DFT results

RbAu2Sb2 (space group C2/m, #12) was studied in r2SCAN+rVV10, where its modulus of rigidity (G) equals 24 GPa and its tensile modulus equals 62 GPa.
A (010) slab of HoPO4 (holmium(III) phosphate) (space group P2_1/c, #14) was studied in r2SCAN, where its γ_surf equals 0.7 J/m2.
Within r2SCAN+rVV10, PdTe2 (palladium ditelluride) (space group P-3m1, #164) is found to have a magnetic moment of 0.0 μ_B/atom.
Mg2WPd9 (space group P4/mmm) was studied in r2SCAN, where its ρ equals 10.91 g cm⁻³, its signed distance to the hull of all other phases (positive above) equals 14 meV atom⁻¹, its energy of cohesion equals 4.37 eV atom⁻¹ and its density of states at the Fermi energy equals 0.50 per eV per atom.
2H delafossite AuAlO2 was studied in DD-r2SCANH with spin-orbit coupling, where its theoretical bandgap equals 1.8 eV.
BiGa2S4 (space group P4/nnc, #126) was studied in r2SCAN, where its elongation of the Wulff shape equals 1.9, its flatness of the Wulff construction equals 1, its fraction of the Wulff shape covered by the predominant {hkl} family equals 42 %, its average surface energy of the equilibrium crystal shape equals 0.33 J/m2, its formation energy at a particle size of 5 nm equals -0.645 eV atom⁻¹ and its sphericity of the Wulff shape equals 0.86.
Within r2SCAN, ErTa3C4 (space group Cmmm, #65) is found to have a cell volume per atom of 12 Å^3/atom.
Within r2SCAN+rVV10, ScAsO4 (scandium orthoarsenate) (space group I4_1/a, #88) is found to have a magnetic moment of 0.0 μ_B/atom.
CuNbO3 (space group C2/m, #12) was studied in r2SCAN, where its electron density-of-states effective mass equals 8.25 m_e, its hole density-of-states effective mass equals 17.44 m_e, its closest approach in energy of the next band to the lowest conduction band in the vicinity of the CBM equals 0.42 eV, its electron effective mass in the lightest direction equals 1.51 m_e, its maximum directional electron effective mass equals 49.73 m_e and its abs(Ec↑ − Ec↓) equals 0.00 eV.
Within PBEsol, a (110) slab of Y12Cu5Sb (space group Immm, #71) is found to have a γ_surf of 1.1 J/m2.
Within r2SCAN+U, Li4Ni3Mn3O12 (space group P-1, #2) is found to have a ρ of 4.52 g cm⁻³ and a signed distance to the hull of all other phases (positive above) of 47 meV atom⁻¹.
Within r2SCAN, a neutral O monovacancy (V_O) in YAM (yttrium aluminium monoclinic) is found to have a change in net magnetic moment per vacancy of 0.00 μB.